| compound | space group | system | method | remark | result |
|---|---|---|---|---|---|
| Ge:Ga (Fd-3m, [Ga] = 3.4×10²⁰ cm⁻³, 0.781% of Ge sites) | - | periodic dopants in charge state q = 0, undoped lattice parameters from r2SCAN, w/o SOC, CB edge taken as E<sub>c</sub>(L) | DFT (r2SCAN) | the same calculation in HSE06 missed its lab check; the band edge that is followed isn't the host's outermost in this method | calculated change in E<sub>g</sub> on adding as many holes to the undoped host in jellium 0.004 eV |
| the transition state of the gas-phase reaction Hf(N(CH3)2)3Cp + SiH(NH2)3 → HfH(N(CH3)2)2Cp + Si(NH2)3(N(CH3)2) | - | singlet path, step 1 of 2; second reactant: a molecular model of a hydride on nitride; surface modeled: silicon nitride | ωB97X-D3(BJ) | - | absolute frequency of the imaginary mode 56 cm^-1; length of the extra hafnium-silicon bond connecting the two reaction partners 3.38 Å; Mayer bond order for the additional inter-reactant Hf-Si bond 0.13; overall charge on the first reactant's atoms by Hirshfeld (stockholder) partitioning -0.01 e |
| monoclinic HfO2 | P21/c | vacancy of O next to a vacancy of O, in its lowest form at each charge | DD-r2SCAN | the pair may not be bound; not checked against measurements | algebraically smallest eigenvalue of P<sub>ij</sub>, the elastic dipole tensor, in the +4 charge state with E<sub>F</sub> at the valence-band edge (positive if the crystal expands) -2.6 eV; intermediate principal component of the defect elastic dipole in charge state +4, Fermi energy at the valence-band maximum, positive for a defect that expands the host 3.5 eV; most positive principal value of the elastic dipole tensor for charge state +4, Fermi level pinned at the VBM (positive for an expansive defect) 22.2 eV |
| initially bare AlN(10-10) surface at HBr coverage of 6.5 nm⁻² | - | reaction HBr(g) → HBr(surface, split or whole), A = 0.93 nm² per surface cell | HSE06//r2SCAN+rVV10 | not checked against measurements | mean energy change of the reaction on going from zero to this coverage -2.78 eV; mean reaction energy between 4.3 nm⁻² and this coverage -1.71 eV |
| Mo(NH<sub>3</sub>)F<sub>6</sub>* on the Mo/N-terminated β-Mo<sub>2</sub>N(001) surface | - | - | r2SCAN+rVV10//rev-vdW-DF2 | the same calculation in rev-vdW-DF2 missed its lab check; may include the slab's own magnetism | formation energy taking Mo(s), HF(g), NH<sub>3</sub>(g) and H<sub>2</sub>(g) as the reference states -8.03 eV |
| dissociation of adsorbed SiClF<sub>3</sub> into adsorbed SiF<sub>3</sub> and Cl on Mo/Si-terminated tetragonal MoSi<sub>2</sub>(110) | - | - | RPBE//rev-vdW-DF2 | - | E<sub>TS</sub> relative to the gas-phase reactant 0.72 eV |
| gaseous GaH2F⁻ | - | doublet, anion of: fluorodihydridogallium | ωB97X-D3(BJ) | - | vibrational wavenumber in the harmonic approximation (mode 1 out of 6, lowest first) 514 cm^-1; vibrational wavenumber in the harmonic approximation (mode 2 out of 6, lowest first) 532 cm^-1; vibrational wavenumber in the harmonic approximation (mode 3 out of 6, lowest first) 618 cm^-1; vibrational wavenumber in the harmonic approximation (mode 4 out of 6, lowest first) 706 cm^-1; vibrational wavenumber in the harmonic approximation (mode 5 out of 6, lowest first) 1702 cm^-1; vibrational wavenumber in the harmonic approximation (mode 6 out of 6, lowest first) 1704 cm^-1 |
| Ga-substituted ZnO (P63mc, Zn-site dopant fraction 6.25%, dopant concentration 2.6×10²¹ cm⁻³) | - | neutral dopants in a periodic supercell, undoped r2SCAN lattice parameters, without SOC | LAK on r2SCAN geometries | the same calculation in HSE06 missed its lab check | E<sub>F</sub> − E<sub>VBM</sub> 3.028 eV; upward shift of the absorption onset energy 1.792 eV; electron conductivity effective mass 0.577 m_0; unscreened plasma frequency 2.51 eV |
| adsorbed C<sub>6</sub>H<sub>6</sub> on Ir(211) | - | - | detailed balance with unit sticking on rev-vdW-DF2 | this method missed its lab check on binding energies | log10 of the rate constant for desorption in s⁻¹ at 200 °C -10.5; log10 of the rate constant for desorption in s⁻¹ at 300 °C -5.6; log10 of the rate constant for desorption in s⁻¹ at 400 °C -2.2 |
| Mo2C | Pbcn | Mo migration by the vacancy mechanism, self-diffusion, axes a < c < b, rich limits set by the pure elements or spontaneous vacancies, ignoring other compounds | RPBE on r2SCAN geometries | the same calculation in r2SCAN missed its lab check; diffusion in real samples may be far faster | activation energy of diffusion with equilibrium vacancies, Mo-rich 4.94 eV; activation energy of diffusion with equilibrium vacancies, C-rich 4.67 eV |
| dissociative ionization of gaseous MoCl<sub>4</sub>I into MoCl<sub>4</sub> + I⁺ + 2 e⁻ by electron impact | - | - | ωB97M-V//ωB97X-D3(BJ) | not checked against measurements; includes a large, rough spin-orbit shift | thermodynamic threshold energy at 0 K 10.67 eV |
| aqueous-phase conversion of [CrO<sub>2</sub>(OH)<sub>2</sub>] to [CrO<sub>2</sub>Cl(OH)] with uptake of Cl⁻ and H⁺ and release of H<sub>2</sub>O | - | - | r2SCAN-D4/SMD//B3LYP-D4 with no outer waters and a literature proton hydration energy | not checked against measurements, and ωB97M-V/SMD's mean absolute error on binding constants is 8.1 log units | log K at 25 °C 3.3 |
| second transition state in the aqueous oxidation of the Si-Si bond of SiH2(OH)-SiH2PH2 (a cluster model of phosphorus-doped silicon) by HO2⁻ | - | 3 further explicit waters, etchant at 1 mol/L, multistep oxidation; at this point: Si-O forms, Si-Si breaks, O-O breaks and H transfer | ωB97M-V/SMD//B3LYP-D4 | - | Si–Si(leaving group) Wiberg bond index 0.67; net atomic charge of the silicon centre from intrinsic atomic orbitals 1.03 e; IAO partial charge of the leaving silicon atom 0.26 e |
| am-InGaZnO<sub>4</sub> | - | In atom (neighbours O at 2.09, 2.14, 2.20, 2.28 and 2.31 Å; H at 1.83 Å; nearest metal Zn at 3.00 Å; 1.83 Å from the defect) at an O vacancy holding one H (charge -1; as H on metal; the missing O was bonded to 3 In and 1 Zn; nearest metals Zn at 1.7 Å, In at 2.0 Å, In at 2.3 Å, In at 2.3 Å and Zn at 3.0 Å) | LAK ΔSCF on r2SCAN geometries | not checked against measurements; a learned potential made the glass; it may ionize in a larger cell; metals trap two of the electrons, and in HSE06 such forms are almost never as stable as charge +1; without the cell's charged background, about 0.2 eV higher per unit of positive charge | In 3d XPS binding energy shift vs. the mean over In atoms in the defect-free film -0.31 eV |
| Ru_Ni defect 2.1 Å beneath the Al/Ni-terminated (110) surface of NiAl | - | - | r2SCAN+rVV10 on rescaled rev-vdW-DF2 geometries | the same calculation in rev-vdW-DF2 missed its lab check on pure metals | Ru-for-Ni substitutional energy E<sub>subst</sub> (reference states: pure solid Ru, pure ferromagnetic solid Ni) 0.02 eV; segregation energy relative to the equivalent site 4.2 Å below the surface (negative if this site is favored) 0.13 eV |
| Cl + Rb system (two neutral atoms in free space) | - | lowest electronic state found, positive when Rb carries the partial positive charge | scalar-relativistic r2SCAN | - | dipole moment at R = 0.5 Å 1.72 D; dipole moment at R = 0.6 Å 2.11 D; dipole moment at R = 0.7 Å 1.57 D; dipole moment at R = 0.8 Å 1.33 D; dipole moment at R = 0.9 Å 1.05 D; dipole moment at R = 1 Å 0.90 D |